Calculated properties

Formula; Space group; Theory; Result
EuI4Yb; P2/m; HSE06; calculated layer band gap 2.93 eV
C12H8FeN4S2; C2/c; HSE06; calculated layer band gap 2.30 eV
CaAu2F12; P-4m2; HSE06; calculated layer band gap 4.04 eV
BrH2U; R-3m; r2SCAN+rVV10; "calculated layer band gap 0.42 eV; calculated layer least direct gap 0.63 eV; calculated layer band gap with spin-orbit coupling 0.34 eV"
Ag2Br4Co; I-42m; HSE06; calculated layer band gap 3.76 eV
I2NbO; C2; HSE06; calculated layer band gap 1.80 eV
BaF4Ge; P4/nmm; r2SCAN+rVV10; "calculated layer band gap 5.23 eV; calculated layer least direct gap 5.25 eV"
BaF4Sn; P4/nmm; HSE06; calculated layer band gap 5.08 eV